First-principles data

## rhombohedral Sr₂SCl₂ in R3̄m
rev-vdW-DF2 results
elastic modulus C13: 11.12 GPa
elastic modulus C33: 21.18 GPa
elastic modulus C44: 7.29 GPa
Hill-averaged Poisson ratio: 0.268

## tetragonal Ba₃Sc₂Cu₂O₅Te₂ in I4/mmm
HISS results
elastic modulus C13: 52.61 GPa
elastic modulus C33: 94.03 GPa
elastic modulus C44: 33.54 GPa
Hill-averaged Poisson ratio: 0.285
polycrystalline longitudinal sound velocity: 4.724 km s⁻¹
transverse elastic wave velocity in the polycrystal: 2.591 km s⁻¹

## rhombohedral BeCd₄S₂Se₃ in R3m
DFT (PBEsol) results
elastic modulus C13: 43.48 GPa
elastic modulus C33: 111.8 GPa
elastic modulus C44: 14.86 GPa
Hill-averaged Poisson ratio: 0.418
polycrystalline longitudinal sound velocity: 3.695 km s⁻¹
transverse elastic wave velocity in the polycrystal: 1.386 km s⁻¹

## tetragonal Hf₂NbSn in P4/mmm
HSE06 hybrid DFT results
elastic modulus C13: 88.32 GPa
elastic modulus C33: 208.1 GPa
elastic modulus C44: 80.51 GPa
Hill-averaged Poisson ratio: 0.302
polycrystalline longitudinal sound velocity: 4.285 km s⁻¹
transverse elastic wave velocity in the polycrystal: 2.284 km s⁻¹

## trigonal Ba₂Cd₂O₂SeTe in P3m1
DFT (PBEsol) results
elastic modulus C13: 30.70 GPa
elastic modulus C33: 56.32 GPa
elastic modulus C44: 21.12 GPa
Hill-averaged Poisson ratio: 0.314
polycrystalline longitudinal sound velocity: 3.532 km s⁻¹
transverse elastic wave velocity in the polycrystal: 1.841 km s⁻¹

## NaLi2BiCl6 in R3
DFT (PBEsol) results
elastic modulus C13: 14.82 GPa
elastic modulus C33: 33.14 GPa
elastic modulus C44: 10.14 GPa
Hill-averaged Poisson ratio: 0.307
polycrystalline longitudinal sound velocity: 3.337 km s⁻¹
transverse elastic wave velocity in the polycrystal: 1.760 km s⁻¹

## tetragonal PbHg₃S₄ in I4̄2m
DFT (PBEsol) results
elastic modulus C13: 49.17 GPa
elastic modulus C33: 61.05 GPa
elastic modulus C44: 4.11 GPa
Hill-averaged Poisson ratio: 0.447
polycrystalline longitudinal sound velocity: 2.938 km s⁻¹
transverse elastic wave velocity in the polycrystal: 0.910 km s⁻¹

## TiSi5C6 in P3m1
DFT (PBEsol) results
elastic modulus C13: 76.01 GPa
elastic modulus C33: 481.9 GPa
elastic modulus C44: 26.69 GPa
Hill-averaged Poisson ratio: 0.321